Calculated properties

gaseous InCl(NMe3), name: chloro(trimethylamine)indium; ωB97M-V//ωB97X-D3(BJ) (remark: not checked against measurements); first vertical ionization energy: 8.16 eV; adiabatic ionization energy (AIE): 7.78 eV; EA_ad: 0.12 eV; VDE (anion): 0.23 eV
gaseous SiF3(NEt2), name: (diethylamino)trifluorosilane; B2GP-PLYP-D3(BJ)//ωB97X-D3(BJ) (remark: not checked against measurements); first vertical ionization energy: 9.24 eV; adiabatic ionization energy (AIE): 8.68 eV
gaseous OsF2, name: osmium difluoride; B2GP-PLYP-D3(BJ)//ωB97X-D3(BJ) (remark: not checked against measurements); first vertical ionization energy: 10.08 eV; adiabatic ionization energy (AIE): 9.94 eV; EA_vert: 2.41 eV; EA_ad: 2.44 eV; VDE (anion): 2.51 eV
gaseous nBuOH, name: 1-butanol; PBE0-D3(BJ)//ωB97X-D3(BJ); first vertical ionization energy: 10.09 eV
gaseous ZnFCl, name: chlorofluorozinc; B2GP-PLYP-D3(BJ)//ωB97X-D3(BJ); first vertical ionization energy: 12.13 eV
gaseous GeEtCl3, name: trichloro(ethyl)germane; B2GP-PLYP-D3(BJ)//ωB97X-D3(BJ) (remark: not checked against measurements); first vertical ionization energy: 10.97 eV; adiabatic ionization energy (AIE): 10.14 eV; EA_ad: 1.18 eV; VDE (anion): 3.02 eV
gaseous Ru(CO)4(PF3), name: tetracarbonyl(trifluorophosphine)ruthenium; ωB97M-V//ωB97X-D3(BJ) (remark: not checked against measurements); first vertical ionization energy: 8.44 eV; adiabatic ionization energy (AIE): 7.45 eV; EA_ad: 0.72 eV; VDE (anion): 2.05 eV
gaseous RhBr(CO), name: bromo(carbonyl)rhodium; ωB97M-V//ωB97X-D3(BJ) (remark: not checked against measurements); first vertical ionization energy: 9.16 eV; adiabatic ionization energy (AIE): 8.93 eV; EA_vert: 2.64 eV; EA_ad: 2.79 eV; VDE (anion): 2.99 eV
gaseous TiHF3, name: trifluorohydridotitanium; ωB97M-V//ωB97X-D3(BJ) (remark: not checked against measurements); first vertical ionization energy: 12.60 eV; adiabatic ionisation potential (AIP) for forming the rearranged cation: 9.36 eV; EA_vert: 0.91 eV; EA_ad: 1.69 eV; VDE (anion): 2.38 eV
gaseous IrHCl2, name: dichlorohydridoiridium; B2GP-PLYP-D3(BJ)//ωB97X-D3(BJ) (remark: not checked against measurements); first vertical ionization energy: 9.66 eV; adiabatic ionization energy (AIE): 9.62 eV; EA_vert: 2.80 eV; EA_ad: 2.95 eV; VDE (anion): 3.18 eV
gaseous Ir(C2H4)(CO), name: carbonyl(ethylene)iridium; CCSD(T)//ωB97X-D3(BJ) (remark: not checked against measurements); first vertical ionization energy: 8.07 eV; adiabatic ionization energy (AIE): 7.64 eV; EA_vert: 1.25 eV; EA_ad: 1.82 eV; VDE (anion): 2.15 eV
gaseous ZrClBr, name: bromochlorozirconium; PBE0-D3(BJ)//ωB97X-D3(BJ) (remark: not a one-electron transition, so may not be a spectrum's first strong band); first vertical ionization energy: 7.50 eV
gaseous AlCpCl, name: chloro(cyclopentadienyl)aluminium; B2GP-PLYP-D3(BJ)//ωB97X-D3(BJ) (remark: not checked against measurements); first vertical ionization energy: 7.08 eV; adiabatic ionization energy (AIE): 5.85 eV; EA_vert: 0.84 eV; AEA (anion rearranges): 1.84 eV; VDE of the anion after isomerisation: 2.95 eV
gaseous CF3CH2CH3, name: 1,1,1-trifluoropropane; PBE0-D3(BJ)//ωB97X-D3(BJ); first vertical ionization energy: 12.56 eV; adiabatic ionization energy (AIE): 11.34 eV
gaseous SnH3(vinyl), name: trihydrido(vinyl)tin; CCSD(T)//ωB97X-D3(BJ) (remark: not checked against measurements); first vertical ionization energy: 10.31 eV; adiabatic ionisation potential (AIP) for forming the rearranged cation: 7.84 eV
gaseous Hf(MeCp)Me(OMe), name: methoxo(methyl)(methylcyclopentadienyl)hafnium; r2SCAN-D4//ωB97X-D3(BJ) (remark: not checked against measurements); first vertical ionization energy: 5.98 eV; adiabatic ionization energy (AIE): 5.77 eV; EA_vert: 0.05 eV